DFT results

## the reaction Ni(cyclo[CCHCHCHCH])(CH2CHCH2)* → Ni(CH2CHCH2)* + cyclo[CCHCHCHCH]* on Al-terminated Ni2Al3(10-11)
rev-vdW-DF2 results
Ni-C bond length in the transition state (breaking bond): 3.25 Å
imaginary frequency of the transition state (magnitude, rigid slab): 65 1/cm
net atomic Bader charges summed over the adsorbate in the transition state: -3.66 e
ZPE correction to the forward barrier: -0.06 eV